## V₃S₄ (C2/m), (100) facet, half a layer of V termination above S
r²SCAN results
local magnetic moment of the topmost V atoms: 2.03 μB

## ullmannite-type IrSbSe, (210) facet, Sb termination above Ir
r²SCAN results
surface energy per unit area: 1.4 J/m^2

## Pt₂BaS₃ (P4₁2₁2), vanadium-for-Pt substitution, at the allowed chemical potentials that minimize its formation energy
r²SCAN with HSE06 band edges results
remark: further charges may be stable
defect formation energy at mid-gap: 1.59 eV

## Sc₂SrF₈ (C2/m), point defect S_F, Wyckoff site 4g, x = 0, y = 0.26, z = 0
HSE results
remark: further charges may be stable
(+3/+1) thermodynamic transition level above the valence band edge: 3.21 eV
(+3/+1) thermodynamic transition level below the conduction band edge: 4.90 eV
(+1/0) thermodynamic transition level above the valence band edge: 3.83 eV
(+1/0) thermodynamic transition level below the conduction band edge: 4.27 eV
(0/-1) thermodynamic transition level above the valence band edge: 4.48 eV
(0/-1) thermodynamic transition level below the conduction band edge: 3.62 eV

## InNi₂Tm₄Ge₄ (C2/m), (010) facet, InNi2Tm4Ge4 termination above InNi2Tm4Ge4
r²SCAN results
shift of the outer Tm atoms toward the vacuum, relative to the slab midplane: -0.04 Å
shift of the outer Ni atoms toward the vacuum, relative to the slab midplane: -0.20 Å
shift of the outer In atoms toward the vacuum, relative to the slab midplane: 0.01 Å

## AlVFe₂ (Fm3̄m), (111) facet, V termination above Fe and, on the other side, Fe termination above Al
r²SCAN results
averaged surface energy E_surf: 3.86 J/m^2
average of the principal surface stresses (mean of both faces, tension positive): 0.9 N/m

## ZnCdMg₂Se₄ (I4̄2m), point defect Li_Mg
r²SCAN+rVV10 with HSE06 band edges results
remark: further charges may be stable
(0/-1) thermodynamic transition level above the valence band edge: 0.67 eV
(0/-1) thermodynamic transition level below the conduction band edge: 2.05 eV

## BaSi₇N₁₀ (Pc), self-trapped electron polaron
r²SCAN results
remark: the carrier may be free
polaron stabilization energy: 0.46 eV
trap level below the conduction band edge: 2.36 eV
structural distortion energy ΔE_dist: 1.90 eV